1. gas-phase dissociation TiCp2Cl → TiCp2 + Cl: ωB97M-V//ωB97X-D3(BJ) (remark: not checked against measurements) bond dissociation energy at 0 K 4.23 eV
2. unimolecular decomposition of SOF2(g) to SOF(g) and F(g): B2GP-PLYP-D3(BJ)//ωB97X-D3(BJ) (remark: not checked against measurements) bond dissociation energy at 0 K 3.88 eV
3. unimolecular decomposition of NiPr(g) to (CH3)2CN(g) and H(g), parent molecule: isopropylnitrene: CCSD(T)//ωB97X-D3(BJ) (remark: not checked against measurements) bond dissociation energy at 0 K 1.14 eV
4. unimolecular decomposition of IrBr(CO)3(g) to Ir(CO)3(g) and Br(g): ωB97M-V//ωB97X-D3(BJ) (remark: not checked against measurements) bond dissociation energy at 0 K 3.49 eV
5. gas-phase dissociation IrCp(SMe2) → IrCp + Me2S: ωB97M-V//ωB97X-D3(BJ) (remark: not checked against measurements; a ground state's spin is unsure) bond dissociation energy at 0 K 2.00 eV
6. loss of NH2 from BF2(NH2) to give BF2 in the gas phase: PBE0-D3(BJ)//ωB97X-D3(BJ) (remark: not checked against measurements) bond dissociation energy at 0 K 5.69 eV
7. gas-phase dissociation ZrCp(OH)3 → Zr(OH)3 + Cp: ωB97M-V//ωB97X-D3(BJ) (remark: not checked against measurements) bond dissociation energy at 0 K 3.95 eV
8. gas-phase dissociation tBuSH → tBu + SH, parent molecule: tert-butanethiol: CCSD(T)//ωB97X-D3(BJ) (remark: not checked against measurements) bond dissociation energy at 0 K 3.08 eV
9. unimolecular decomposition of TiO(OH)2(g) to Ti(OH)2(g) and O(g): ωB97M-V//ωB97X-D3(BJ) (remark: not checked against measurements; unsure, as CCSD(T) disagrees) bond dissociation energy at 0 K 6.63 eV
10. unimolecular decomposition of RuH(CO)2(g) to Ru(CO)2(g) and H(g): B2GP-PLYP-D3(BJ)//ωB97X-D3(BJ) (remark: not checked against measurements) bond dissociation energy at 0 K 2.35 eV
11. gas-phase dissociation Si(vinyl)2 → Si(vinyl) + C2H3: PBE0-D3(BJ)//ωB97X-D3(BJ) (remark: not checked against measurements) bond dissociation energy at 0 K 3.50 eV
12. gas-phase dissociation AlCl3(NMe3) → AlCl2(NMe3) + Cl: r2SCAN-D4//ωB97X-D3(BJ) (remark: not checked against measurements) bond dissociation energy at 0 K 5.29 eV